amorphous In-Ga-Zn oxide (In:Ga:Zn = 4:1:1), O atom (neighbours Zn at 1.91 Å (which has 4 O), In at 2.07 Å (5 O), In at 2.15 Å (4 O); 3.46 Å from the defect) at an O vacancy (charge 0; the missing O was bonded to 3 In and 1 Zn; nearest metals In at 1.9 Å, In at 2.2 Å, Zn at 2.5 Å, In at 2.6 Å and Ga at 3.2 Å), 1 eV broadening, energy scale calibrated to ZnO's measured peak
functional: r2SCAN with a full core hole
remark: such values missed their lab check; a learned potential made the glass
oxygen K-edge photoabsorption onset (defined by σ reaching 0.25 Mb): 531.00 eV
centroid energy of the O K-edge absorption spectrum between 528 and 548 eV: 538.24 eV
O K-edge XAS peak position (1st of 3 peaks): 534.3 eV
energy of the 2nd of 3 maxima in the oxygen K-edge X-ray absorption spectrum: 536.5 eV
E_peak (O K-edge absorption, peak 3 of 3): 539.8 eV

ferroelectric orthorhombic HfO2, Si-F pair (Si_Hf–F_O), charge 0, spin 1/2, on the O site with 3 Hf at a mean 2.10 Å, about C1 symmetry, nucleus: O with 1 Si at 1.70 Å and 2 Hf at 2.10 to 2.23 Å, 1.7 Å from the atom with the most spin
functional: DFT-HSE06
remark: this charge is never the stable one; the electron may be partly the host's own
¹⁷O isotropic hyperfine coupling constant: -40.9 MHz
anisotropic ¹⁷O hyperfine coupling constant b (A∥ = a + 2b): -6.24 MHz
quadrupolar coupling constant χ of oxygen-17: -3.22 MHz
EFG asymmetry (Vxx − Vyy)/Vzz: 0.83
spin density integrated over the atom's Voronoi cell: 0.040 electrons
l = 0 projected spin population in the atom's PAW sphere: 0.005 electrons

bare Co(0001), O atom (bonded to H and S) of intact adsorbed MeSO3H, coverage 1.19 per nm²
functional: PBEsol ΔSCF on r2SCAN+rVV10 geometries
remark: not checked against measurements; at best metastable, as a reacted form is lower
core-level O 1s binding-energy shift (relative to O bonded to H and S in gaseous MeSO3H, after adding the adsorbate-free surface's work function): -2.09 eV

theta-Al2O3, Au hopping between interstitial positions, path: the lowest for long-range travel along one line, charge +1
functional: DFT-HSE06
remark: not checked against measurements
activation energy for migration: 0.37 eV

surface reaction Ru(CO)5(ads) + O(ads) → Ru(CO)4(ads) + CO2(ads) on Ru(0001) bearing 5.0 preadsorbed O per nm², lateral cell area: 1.59 nm²
functional: rev-vdW-DF2
remark: this method missed its lab check on clean surfaces' barriers; a ligand is bound by another atom than usual; an adsorbed state may be short-lived; the barrier may be far too high, as the path may not begin at the reactant's lowest pose
ETS − EIS, with the reactants adsorbed separately as the initial state: 2.33 eV

silicon nitride wet-etch step in which aqueous H3O⁺ breaks the Si-N bond of the model cluster SiF3-NHSi(OH)3 by acid hydrolysis, microsolvated by 3 extra waters, 1 mol/L etchant, associative route, not the most favorable path found
functional: LC-ωPBE-D3(BJ)/SMD//B3LYP-D4
remark: this method missed its lab check; ωB97M-V's Si-N barriers are far below those from measured etch rates
ΔG‡ at 25 °C (maximum rise in G from the reactants or any prior minimum): 56.9 kJ mol⁻¹

amorphous In-Zn-O with In:Zn = 1:5, Zn atom (bonded to 4 O; 2.04 Å from the defect) at an O vacancy (charge 0; the missing O was bonded to 4 Zn; nearest metals Zn at 1.6 Å, Zn at 1.7 Å, Zn at 1.8 Å, Zn at 2.0 Å and Zn at 3.4 Å)
functional: LAK on r2SCAN geometries
remark: such values missed their lab check; a learned potential made the glass
⁶⁷Zn NQCC (C_Q): 19.8 MHz

elementary step SiH2I2* → SiHI2* + H* on the Co/Si-terminated CoSi(100) surface precovered by 3.2 Me-amd nm⁻², 1.56 nm² cell, Me-amd: N,N'-dimethylacetamidinate
functional: harmonic transition-state theory on r2SCAN+rVV10//rev-vdW-DF2
remark: the same calculation in rev-vdW-DF2 missed its lab check on clean surfaces' barriers; the layer has a lower arrangement that the search missed; the barrier may be too low, as DFT didn't follow the whole path; any barrier to entering the layer is left out; the slab's lower magnetic state isn't used
log10 of the unblocked reaction probability per gas-surface encounter at 300 °C (no blocking by the layer): -1.7

gaseous V(NH2)2, name: diamidovanadium
functional: G0W0@ωB97X-D3(BJ)//ωB97X-D3(BJ)
remark: not checked against measurements
ionisation energy of occupied level 1, counted from the highest, degenerate levels grouped: 7.3 eV
ionisation energy of occupied level 2, counted from the highest, degenerate levels grouped: 8.0 eV
ionisation energy of occupied level 3, counted from the highest, degenerate levels grouped: 9.2 eV
ionisation energy of occupied level 4, counted from the highest, degenerate levels grouped: 9.4 eV
ionisation energy of occupied level 5, counted from the highest, degenerate levels grouped: 12.0 eV
ionisation energy of occupied level 6, counted from the highest, degenerate levels grouped: 13.1 eV

β-Si3N4(0001) surface with 6.0 NH2/nm² and 6.0 NH/nm², reaction B-N-H* + AlMe3 → B-N-AlMe2* + CH4 (next cycle's ligand exchange; following N-H* + BCl3 → N-BCl2* + HCl and then N-BCl2* + NH3 → N-BCl(NH2)* + HCl and then N-BCl(NH2)* + NH3 → N-B(NH2)2* + HCl; the grafted B is bonded to one NH of the surface), lateral cell size 1.50 nm²
functional: r2SCAN+rVV10
calculated thin-slab Eg including surface states prior to reaction: 3.73 eV
calculated transition-state bandgap of the thin slab with surface states included: 3.85 eV
calculated thin-slab Eg including surface states after reaction and desorption of any gaseous byproduct: 4.11 eV

WF6 on the (001) face of fluorinated monoclinic ZrO2 with 7.5 bridging F/nm², molecularly adsorbed at 0.93 per nm²
functional: HSE06-D3//r2SCAN+rVV10
remark: not checked against measurements
Ead (negative values indicate attraction to the surface): -1.23 eV

Mo [Im-3m, no. 229], ordered alloy with Ge substituting for 1 of 16 Mo atoms, Mo15Ge (Pm-3m), neutral cell, [100] uniaxial tension with lateral and shear stresses relaxed
functional: RPBE
true tensile stress at 1% strain: 2.95 GPa
true tensile stress at 2.5% strain: 7.03 GPa
true tensile stress at 5% strain: 13.0 GPa
true tensile stress at 7.5% strain: 17.5 GPa
true tensile stress at 10% strain: 20.8 GPa
true tensile stress at 12.5% strain: 22.1 GPa

SiO2 on (111) silicon, Si atom (bonded to 3 O at 1.61 to 1.63 Å and 1 Si at 2.33 Å; 1.2 Å from the defect's centre; 2.3 Å into the amorphous SiO2 from the interface) at an O vacancy (charge 0; 2.5 Å into the amorphous SiO2 from the interface) in a stack
functional: HSE06 ΔSCF
remark: atoms' shifts narrowly missed their lab check; one small model of the interface; the frozen core made Si's shifts 12% too large in test molecules; includes this model's interface dipole
Si 2p CLS vs. the average BE inside defect-free Si: 2.70 eV

Si, Pt-Bi pair (Pt_Si–Bi_Si), total magnetic moment 1 μB for q = 0 and 0 μB for q = -1, metastable configuration at q = -1
functional: HISS
remark: the spin is unsure
total mass-weighted distortion ΔQ (0/-1): 1.27 amu^½ Å
maximum ionic displacement between the 0 and -1 charge states: 0.08 angstrom

amorphous Ga-Zn-O with Ga:Zn = 2:1, Ga atom (with a share of the trapped electrons; neighbours O at 1.85 and 1.95 Å; nearest metal Zn at 2.43 Å; 3.57 Å from the defect) at interstitial H (charge -1; as a hydroxyl; nearest metals Ga at 2.4 Å, Zn at 2.4 Å, Zn at 2.5 Å, Ga at 3.0 Å and Ga at 3.4 Å)
functional: DFT-r2SCAN
remark: not checked against measurements; a learned potential made the glass; metals trap two of the electrons; includes a lasting rearrangement of the glass; without the cell's charged background, about 0.2 eV higher per unit of positive charge; with the core hole its sign may differ
Ga 1s XPS binding energy shift (initial-state approximation) referenced to the mean of all Ga sites in the defect-free film: -0.07 eV
Ga 1s binding energy shift without final-state effects, relative to the same atom in the absence of the defect: -0.41 eV

polar o-phase of Hf0.5Zr0.5O2 (Pca2₁), uniform switching through the tetragonal structure, (101) film, ε_biax = 0%, one quasirandom Hf16Zr16O64 cell
functional: DFT-r2SCAN
remark: not checked against measurements
ferroelectric switching barrier: 62.5 meV per formula unit
Ps along c (ΔP/2): 52.0 μC/cm²